Computed values

| formula | space group | functional | remark | E_form [eV/atom] | experiment |
|---|---|---|---|---|---|
| VPSe | Immm | r2SCAN | doubtful: it includes the strain energy of another functional's geometry | -0.6 | - |
| lutetium monobismuthide | Pm-3m, #221 | r2SCAN | - | -0.5 | - |
| Ni5O8 | F-43m, #216 | r2SCAN | doubtful | -1.0 | - |
| cubic calcium titanium trioxide | - | SevenNet-l3i5 (machine-learned potential) | - | -3.1 | CaTiO3 (Pnma): formation enthalpy -1660.6 kJ/mol (298 K) |
| HNiS2 | Pmn21, #31 | LDA | doubtful: it includes the strain energy of another functional's geometry | -0.4 | - |
| Mn4TiW | F-43m, #216 | SevenNet-l3i5 (machine-learned potential) | - | -0.2 | - |
| Ir5MoRuTa | Pmm2, #25 | PBEsol | - | -0.4 | - |
| Cd2S3Sn2Te | Cm, #8 | SevenNet-0 (machine-learned potential) | - | -0.4 | - |